Formula; Symmetry; Method; Remark; Long-wavelength refractive index (mean over directions); expt.
Cu2CaSiS2Se2; Fmm2; PBEsol; doubtful: it relaxed to a cell whose proportions differ from the given one's by over 8%; 2.763; -
TiMgO3; C2/m; PBEsol; -; 1.990; TiMgO3 (geikielite (hexagonal), R-3): refractive index = 2.19 (mean index)